First-principles data

Crystal  Case  Theory  Result
pre-reaction complex of the gas-phase protolysis BBr2OCH3 + CH3OH → BBr(OCH3)2 + HBr  calculated as a singlet  ωB97X-D3(BJ)  H–Br distance (bond formed in the reaction) 2.80 Å; MBO of the H–Br bond that forms in the reaction 0.00
saddle point for the gas-phase BBr3 + CH3CH(CH3)OH → BBr2OCH(CH3)2 + HBr protonolysis reaction  on the singlet surface  ωB97X-D3(BJ)  d(H–Br) of the forming bond 1.73 Å; H–Br Mayer bond order (forming bond) 0.52
the transition state of the gas-phase protolysis Ta(CH3O)2Br3 + CH3OH → Ta(CH3O)3Br2 + HBr  singlet path  ωB97X-D3(BJ)  d(H–Br) of the forming bond 1.52 Å; H–Br Mayer bond order (forming bond) 0.76